Ag2AuSn2 [P3m1]
functional: r²SCAN
heat of formation: 0.1 eV atom⁻¹

NiRu [P3m1]
functional: r2SCAN-L
remark: doubtful: it includes the strain energy of another functional's geometry
heat of formation: 0.2 eV atom⁻¹

Ca2TlIO6 [R3]
functional: MS-PBEl
heat of formation: -1.5 eV atom⁻¹

Cd₄Mg₂S₃Se₃ [P3m1]
functional: PBEsol+D3(BJ)
remark: doubtful: it includes the strain energy of another functional's geometry
heat of formation: -0.8 eV atom⁻¹

CdSb2 [Pna21]
functional: HSE06
heat of formation: -0.1 eV atom⁻¹

CdMgSSe [Pmm2]
functional: LDA
heat of formation: -1.0 eV atom⁻¹

At₆Cs₂KRb₃ [Cm]
functional: r²SCAN
heat of formation: -1.8 eV atom⁻¹

InLaN₅Sc₃ [Imm2]
functional: PBEsol
heat of formation: -1.4 eV atom⁻¹

La3Tl3S3Te2Se [Cm]
functional: PBEsol
heat of formation: -1.3 eV atom⁻¹

AgMo₂Pt [Pmm2]
functional: LAK
remark: doubtful: it includes the strain energy of another functional's geometry
heat of formation: 0.2 eV atom⁻¹

AlCa₃N [Pm3̄m]
functional: HSE06
heat of formation: -0.5 eV atom⁻¹

Sn3C2Si3 [P3m1]
functional: r²SCAN
heat of formation: 0.3 eV atom⁻¹

ordered Hf₀.₅Ti₀.₅Ni₂ [F4̄3m]
functional: MS1
heat of formation: -0.4 eV atom⁻¹

Pd3PtSn4 [Pm]
functional: LDA
remark: doubtful: it includes the strain energy of another functional's geometry
heat of formation: -0.5 eV atom⁻¹

zinc metagermanate ilmenite
functional: r2SCAN+D3(BJ)
heat of formation: -1.8 eV atom⁻¹

Br₆GeNa₂Sr [R3]
functional: LDA
heat of formation: -1.8 eV atom⁻¹

ordered Cd₀.₅Zn₀.₅Te [Cm]
functional: PET-OMat-S (machine-learned potential)
heat of formation: -0.5 eV atom⁻¹

ordered W₀.₅Mo₂.₅Pt [P4̄m2]
functional: rSCAN
remark: doubtful: it includes the strain energy of another functional's geometry
heat of formation: -0.1 eV atom⁻¹

Pd₂TiZn [P4/mmm]
functional: vdW-DF-cx
heat of formation: -0.6 eV atom⁻¹

MgScRh [I4mm]
functional: HSE06
heat of formation: -0.8 eV atom⁻¹

Mg3Au2Zn [Cmmm]
functional: r2SCAN+SOC
remark: doubtful: it includes the strain energy of another functional's geometry
heat of formation: -0.5 eV atom⁻¹

Co₆Ga₄MnV [C2/m]
functional: r²SCAN
remark: doubtful
heat of formation: -0.2 eV atom⁻¹

SrSnO₃ (strontium stannate) [Cmcm]
functional: HSE06
heat of formation: -2.2 eV atom⁻¹

AlB₃GaSb₅ [R3m]
functional: MS0
remark: doubtful: it includes the strain energy of another functional's geometry
heat of formation: 0.3 eV atom⁻¹

BaSr2Tl3S3Cl3 [Cm]
functional: PET-OMat-S (machine-learned potential)
remark: doubtful: it includes the strain energy of another functional's geometry
heat of formation: -1.7 eV atom⁻¹

AsLaOPt [P4/nmm]
functional: HSE06
remark: doubtful: it includes the strain energy of another functional's geometry
heat of formation: -2.0 eV atom⁻¹

CuLaYZn [F4̄3m]
functional: r²SCAN
heat of formation: -0.2 eV atom⁻¹

Ag₃In₂Ni [P2/m]
functional: SOGGA11
heat of formation: 0.0 eV atom⁻¹

MoNbP₃Ta [R3]
functional: TM
heat of formation: -0.9 eV atom⁻¹

AgCaGe₂Pt [I4̄m2]
functional: r²SCAN
heat of formation: -0.5 eV atom⁻¹

LuSc3N4 [P-6m2]
functional: r²SCAN
heat of formation: -2.0 eV atom⁻¹

Ti2Sn3S4Se6 [P3m1]
functional: PET-OMat-S+D3(BJ) (machine-learned potential)
heat of formation: -0.7 eV atom⁻¹